Computed values

Compound  Theory  Remark  Result
Se_S in free-standing monolayer 1T-HfS$_{2}$  r2SCAN+rVV10  -  stable charge state at midgap Fermi level 0.00 e
H substituting for Te in free-standing monolayer 2H-MoTe$_{2}$  dielectric-dependent range-separated hybrid r2SCAN  -  stable charge state at midgap Fermi level 0.00 e; upper end of the range of stable charges 1 e; lowest thermodynamically stable charge state -1 e
interstitial H inside the layer in free-standing monolayer 2H-WS2  dielectric-dependent range-separated hybrid r2SCAN  -  stable charge state at midgap Fermi level 1 e; upper end of the range of stable charges 1 e; lowest thermodynamically stable charge state -1 e
H interstitial inside the layer of free-standing monolayer 2H-MoS$_{2}$  dielectric-dependent range-separated hybrid r2SCAN  -  stable charge state at midgap Fermi level 1 e; upper end of the range of stable charges 1 e; lowest thermodynamically stable charge state -1 e
adsorbed F atom (F_ad) on free-standing monolayer 1T-HfSe$_{2}$  dielectric-dependent range-separated hybrid r2SCAN  -  stable charge state at midgap Fermi level -1 e; upper end of the range of stable charges 0.00 e; lowest thermodynamically stable charge state -1 e
adjacent S vacancies in the same plane of free-standing monolayer 1T-PtS$_{2}$  HSE06  -  stable charge state at midgap Fermi level 0.00 e; upper end of the range of stable charges 1 e; lowest thermodynamically stable charge state -1 e
Ru substituting for W in free-standing monolayer 2H-WSe$_{2}$  dielectric-dependent range-separated hybrid r2SCAN  a charge is only barely stable  stable charge state at midgap Fermi level 0.00 e; upper end of the range of stable charges 2 e; lowest thermodynamically stable charge state -1 e
Al on B's site in free-standing monolayer h-BN  HSE06  -  stable charge state at midgap Fermi level 0.00 e; upper end of the range of stable charges 0.00 e; lowest thermodynamically stable charge state -1 e